Calculated properties

| Compound | System | Method | Remark | Result |
|---|---|---|---|---|
| hydroxylated β-Ga2O3(010), with 5.8 terminal OH and 5.8 bridging OH per nm² | surface Ga atom (bonded to 4 O, and to 2 O of the adsorbate; 1.9 Å below the adsorbate-free surface's top heavy atom) beside the adsorbed product of the step OH* + HCOOH → O2CH* + H2O, coverage 0.73 per nm² | r²SCAN+rVV10 | the product may have lower forms | minimum Ga–O bond length 1.90 angstrom; max. Ga-O bond distance 1.99 angstrom; smallest r(Ga–O) to the adsorbed species 2.06 angstrom; maximum bond length r_max(Ga–O_ads) 2.12 angstrom |
| am-InGaZnO4 with a surface OH concentration of 6.9 per nm² | surface Ga atom (bonded to 3 O, and to N of the adsorbate; 1.1 Å below the adsorbate-free surface's top heavy atom) beside the adsorbed product of the step O-Zr(C5H5)(NMe2)2* + H2O → O-Zr(C5H5)(NMe2)(OH)* + HNMe2 (earlier: ZrCp(NMe2)3 binds at O-H and loses NMe2 as HNMe2), adsorbed at an areal density of 0.86/nm² | r²SCAN+rVV10 | one small patch, and a learned potential made the glass; the surface is metastable, as it has a lower form; the product may have lower forms | minimum Ga–O bond length 1.83 angstrom; max. Ga-O bond distance 1.89 angstrom; Ga–N(ads) bond length 1.96 angstrom |